Calculated properties

amorphous In-Zn oxide (In:Zn = 2:1), In atom (bonded to 5 O; 3.77 Å from the defect) at an O vacancy (charge 0; the missing O was bonded to 3 In; nearest metals In at 1.7 Å, In at 2.1 Å, In at 3.4 Å, In at 3.6 Å and In at 3.8 Å)
functional: HSE06 on r²SCAN geometries
remark: such values missed their lab check, which had only other elements; a learned potential made the glass; it may ionize in a larger cell
QCC C_Q for In-115: -212 MHz

amorphous In-Ga oxide (In:Ga = 2:1), In atom (bonded to 5 O; 3.51 Å from the defect) at an O vacancy holding one H (charge -1; as H on metal; the missing O was bonded to 2 In and 1 Ga; nearest metals Ga at 1.8 Å, In at 2.0 Å, In at 2.4 Å, In at 3.4 Å and In at 3.5 Å)
functional: HSE06 on r²SCAN geometries
remark: such values missed their lab check, which had only other elements; a learned potential made the glass; it may ionize in a larger cell; metals trap two of the electrons, and in HSE06 such forms are almost never as stable as charge +1; includes a lasting rearrangement of the glass
QCC C_Q for In-115: 310 MHz

amorphous indium-gallium oxide (3:1 In:Ga), In atom (bonded to 6 O; 3.72 Å from the defect) at an O vacancy holding two H (charge +2; as one H on metal and a hydroxyl; the missing O was bonded to 3 In and 1 Ga; nearest metals In at 2.1 Å, Ga at 2.2 Å, In at 2.2 Å, In at 2.5 Å and In at 3.4 Å)
functional: r2SCAN meta-GGA
remark: such values missed their lab check, which had only other elements; a learned potential made the glass
QCC C_Q for In-115: 167 MHz
EFG asymmetry parameter η: 0.59

amorphous InGaZnO_x (In/Ga/Zn molar ratio 4/1/1), In atom (with a share of the trapped electrons; neighbours O at 2.04, 2.10, 2.29 and 2.36 Å; nearest metal In at 2.66 Å; 2.27 Å from the defect) at an O vacancy (charge 0; the missing O was bonded to 3 In; nearest metals In at 1.5 Å, In at 2.3 Å, In at 2.8 Å, In at 3.8 Å and In at 3.9 Å)
functional: LAK on r²SCAN geometries
remark: such values missed their lab check, which had only other elements; a learned potential made the glass; includes a lasting rearrangement of the glass
QCC C_Q for In-115: 265 MHz
EFG asymmetry parameter η: 0.55